{"compound": "MgO", "space_group": "Fm3̄m", "system": "titanium–gallium complex (Ti_Mg–Ga_Mg), charge 0, spin 1/2, about C2v symmetry, nucleus: Mg with 6 O at 2.01 to 2.12 Å, 5.0 Å from the atom with the most spin, mean of 2 alike", "method": "r2SCAN on HSE06 geometries", "remark": "this charge is never the stable one; the isotropic part lacks core polarization", "isotropic ²⁵Mg hyperfine coupling a [MHz]": 0.80, "axial ²⁵Mg hyperfine coupling b (A∥ = a + 2b) [MHz]": -0.04}